Computed values

Formula & Space group & Method & Result & observed \\
\hline
Li3AlGeO5 & C2/c & r²SCAN & density 4.13 g/cm³; energy above competing phases 60 meV/atom; cohesive energy 5.04 eV/atom & - \\
BrTe₃Zr₂ & No. 160 & rev-vdW-DF2 & density 6.14 g/cm³; energy above competing phases 54 meV/atom; states at Fermi level 0.57 per eV per atom & - \\
Na2SiO3 & Cmc21 & r²SCAN & density 2.65 g/cm³; energy above competing phases -46 meV/atom; cohesive energy 5.11 eV/atom & density = 2.61 g/cm³ (orthorhombic, 293 K) \\
TcCdB4 & Pbam & r²SCAN & density 6.99 g/cm³; energy above competing phases 367 meV/atom; cohesive energy 5.22 eV/atom; states at Fermi level 0.22 per eV per atom & - \\
MgMn₂Sb₂ & No. 164 & r2SCAN+rVV10 & density 5.28 g/cm³; cohesive energy 3.11 eV/atom & - \\
CdSe₂Tl₂ & No. 115 & r2SCAN+rVV10 & density 7.86 g/cm³; cohesive energy 2.79 eV/atom & - \\
CaP₂PaPt₂ & No. 164 & r²SCAN & density 10.20 g/cm³; energy above competing phases -24 meV/atom; cohesive energy 5.72 eV/atom; states at Fermi level 0.42 per eV per atom & - \\
Br₇CsGaSb & No. 36 & r2SCAN+rVV10 & density 4.17 g/cm³; energy above competing phases 22 meV/atom; cohesive energy 2.79 eV/atom & - \\
thortveitite-type Mg₂O₇P₂ & - & r2SCAN+rVV10 & density 3.18 g/cm³; energy above competing phases -24 meV/atom; cohesive energy 5.60 eV/atom & Mg2O7P2 (monoclinic, P21/c): density = 3.058 g/cm³ \\
HgLi₂Na₆ & No. 99 & r²SCAN & density 2.14 g/cm³; energy above competing phases 26 meV/atom; cohesive energy 1.20 eV/atom; states at Fermi level 0.41 per eV per atom & - \\
AuS₂Sc & No. 166 & r2SCAN+rVV10 & density 5.68 g/cm³; energy above competing phases 36 meV/atom; cohesive energy 4.91 eV/atom & - \\
epsilon-Hf₃N₂ & - & r²SCAN & density 13.50 g/cm³; energy above competing phases -28 meV/atom; cohesive energy 7.34 eV/atom; states at Fermi level 0.25 per eV per atom & - \\
IrSi₃Th & No. 107 & r²SCAN & density 9.54 g/cm³; energy above competing phases -13 meV/atom; cohesive energy 6.26 eV/atom; states at Fermi level 0.35 per eV per atom & - \\
Sr2Nb2O7 & P21 & r²SCAN & density 5.17 g/cm³; energy above competing phases -10 meV/atom; cohesive energy 6.51 eV/atom & Sr2Nb2O7 (Cmc21): density = 5.1 g/cm³ (X-ray density) \\
NaSbSr & No. 129 & r2SCAN+rVV10 & density 4.04 g/cm³; cohesive energy 2.96 eV/atom & - \\
hieratite (F₆K₂Si) & - & vdW-DF-cx & density 2.74 g/cm³; energy above competing phases -73 meV/atom & density = 2.665 g/cm³ (hieratite) \\
NaP₃Si₂ & No. 36 & r2SCAN+rVV10 & density 2.31 g/cm³; cohesive energy 3.84 eV/atom & - \\
MgO₂Tl₂ & No. 166 & rev-vdW-DF2 & density 9.00 g/cm³ & - \\
AlBaGe & No. 194 & rev-vdW-DF2 & density 4.69 g/cm³; states at Fermi level 0.52 per eV per atom & - \\
GaSe & No. 164 & r2SCAN+D4 & density 4.99 g/cm³ & GaSe (hexagonal, layered): density = 5.03 g/cm³ \\
CaO₆PbTi₂ & No. 36 & r²SCAN & density 6.12 g/cm³; energy above competing phases 31 meV/atom; cohesive energy 6.10 eV/atom & - \\
La₂O₆SnZn & No. 148 & r²SCAN & density 7.10 g/cm³; energy above competing phases 38 meV/atom; cohesive energy 5.72 eV/atom & - \\
Ag₃NbS₄ & No. 215 & r²SCAN & density 4.08 g/cm³; energy above competing phases -20 meV/atom; cohesive energy 3.92 eV/atom & - \\
O₅TeW & No. 4 & r²SCAN & density 6.04 g/cm³; energy above competing phases 16 meV/atom; cohesive energy 5.25 eV/atom & - \\